First-principles data

1. C on Si's site near the interface of SiO2 on 4H-SiC(1-100), 0.3 Å into the amorphous SiO2 from interface 1, at a site bonded to 1 C + 3 O: HISS (remark: one site in one model; a metastable level in HSE06; includes a wider rearrangement of the stack; involves a charge that breaks a bond of the interface's own; the same calculation in HSE06 missed its lab check) (-1/-2) charge transition level above the VBM of 4H-SiC 2.20 eV